Simulation summary

Formula  Symmetry  Case  Theory  Remark  Si-29 contact hyperfine constant [MHz]  ²⁹Si anisotropic HFCC A_aniso (A∥ = A_iso + 2A_aniso) [MHz]
diamond cubic Si  Fd-3m  Cu on Si's site, charge 0, spin 1/2, about Cs symmetry, nucleus: Si with 1 Cu at 2.28 Å and 3 Si at 2.32 to 2.37 Å, 3.8 Å from the atom with the most spin  DD-PBE0 on HSE06 geometries  not the lowest state that a search found; not HSE06's ground state; may be spin-contaminated; sensitive to the k-mesh; rough, as it's sensitive to the k-mesh; the isotropic part lacks core polarization  -26.0  -6.68
4H-SiC  P63mc  interstitial Ti, 4H polytype, charge 0, spin 1, about Cs symmetry, nucleus: Si with 4 C at 1.80 to 1.98 Å and 1 Ti at 2.20 Å, 2.2 Å from the atom with the most spin  r2SCAN on HSE06 geometries  the ground state is unsure; the isotropic part lacks core polarization  12.4  -0.88
β-Si3N4  P63/m  interstitial C, charge +1, spin 1/2, about C1 symmetry, nucleus: Si with 3 N at 1.71 to 1.74 Å and 1 C at 1.82 Å, 1.82 Å from the atom with the most spin  PBEsol on HSE06 geometries  the isotropic part lacks core polarization  31.0  1.81
Si₂N₂O  Cmc2₁  substitutional carbon on the nitrogen site, charge 0, spin 1/2, about C1 symmetry, nucleus: Si with 1 O at 1.63 Å, 2 N at 1.72 to 1.73 Å and 1 C at 1.80 Å, 1.8 Å from the atom with the most spin, mean of 2 alike  PBEsol on HSE06 geometries  the isotropic part lacks core polarization  31.1  -1.03
quartz (SiO₂)  P3₂21  copper in an interstitial position, charge +2, spin 1/2, about C1 symmetry, nucleus: Si with 4 O at 1.57 to 1.69 Å, 2.76 Å from the atom with the most spin, the higher in isotropic coupling's size of 2 such  PBEsol on HSE06 geometries  the isotropic part lacks core polarization  5.31  -0.40